First-principles data

According to N12-SX, the (11-20) surface of Sn3SeTe2 (P-3m1) (8.7 Å film) has an electron affinity χ of 3.51 eV.

According to HISS+SOC, BiLaO3(010) surface (P2_1/c, no. 14) (thickness t = 9.5 Å) has an electron affinity χ of 1.90 eV.

According to PBEsol, SnHgTl2Te4(100) surface (I-42m, no. 121) (thickness t = 4.2 Å) has an electron affinity χ of 4.58 eV.

At the r2SCAN+rVV10 level, a 2D sheet of TlGeF2Br (P2_1/m, no. 11) (1L) (remark: doubtful: the cell may not be fully relaxed) shows an electron affinity χ of 2.79 eV.

At the HSE06 level, MgBa2As2(100) surface (Cmc2_1, no. 36) (thickness t = 6.8 Å) shows an electron affinity χ of 2.89 eV.

At the HSE06 level, VZnO3(001) surface (P-1, no. 2) (thickness t = 10.0 Å) shows an electron affinity χ of 3.73 eV.

According to PBEsol, CdGeO3(001) surface (C2/c, no. 15) (thickness t = 10.5 Å) has an electron affinity χ of 5.26 eV.

At the MS-B86bl level, AgSbSe(010) surface (Pnma, no. 62) (thickness t = 6.4 Å) shows an electron affinity χ of 3.98 eV.